First-principles data

| Crystal | Symmetry | Case | Functional | Remark | Result |
|---|---|---|---|---|---|
| tetragonal NiFe₂B | I-4, No. 82 | uniaxial strain ∥ [100]: +4.5%, transverse dimensions constant | HSE06 | - | computed band gap 0.00 eV |
| orthorhombic SnFeMn | Pnma, No. 62 | (001) plane strained biaxially by -3.6%, remaining dimensions unchanged | PBEsol | - | mean distance to the nearest neighbour 2.540 Å; shortest distance from Mn to its first shell of neighbours 2.601 Å; longest distance from Mn to its first shell of neighbours 2.670 Å |
| rhombohedral MoNbHfS₆ | R3, No. 146 | - | PBEsol | not the ground state | density of states within about 0.2 eV of the Fermi level 0.575 states/eV per atom; spin polarisation near the Fermi level 3.12 %; largest spin moment on one atom 1.307 μB |
| trigonal Pt₃SSe₅ | P31m, No. 157 | +0.5% strain applied along the [11-20] axis | r²SCAN+D3(BJ) | - | lattice constant a 6.407 Å; lattice constant c 5.203 Å; density 9.058 g/cm³; mean distance to the nearest neighbour 2.466 Å; shortest distance from S to its first shell of neighbours 2.413 Å; longest distance from S to its first shell of neighbours 2.417 Å |
| CuAl2-type iron distannide | - | (001) plane strained biaxially by -2.4%, remaining dimensions unchanged | PBEsol | - | magnetic moment 0.42 μB/atom |
| Ni2Au | P-3m1 | on the lattice of Rh2Au | AM05 | doubtful | magnetic moment 0.47 μB/atom |
| rhombohedral ZnSnN₂ (zinc tin nitride) | R3m, No. 160 | - | PBEsol+D3(BJ) | - | formation energy -0.02 eV/atom |
| tetragonal Mo₂WSiN₂ | P4mm, No. 99 | - | PBEsol | - | volume 11.6 Å³/atom |
| monoclinic NiPdTi₂Si₄ | Pm, No. 6 | - | PET-OMat-S (machine-learned potential) | - | bulk modulus 151 GPa |
| PtWSe₂Te₂ | - | two-dimensional structure | r²SCAN | - | density of states within about 0.2 eV of the Fermi level 0.391 states/eV per atom |
| orthorhombic PtFe₃ | Immm, No. 71 | - | PBEsol | without LO-TO splitting | highest zone-center phonon 282 cm-1 |
| monoclinic C₄H₇BrINS₂ | Cc, No. 9 | -1.5% strain applied along the [100] axis | rVV10 | - | hole mass (harmonic mean over directions) 2.229 m_e; energy relative to the unstrained cell 0.046 meV/atom; uniaxial stress, positive in tension -0.058 GPa |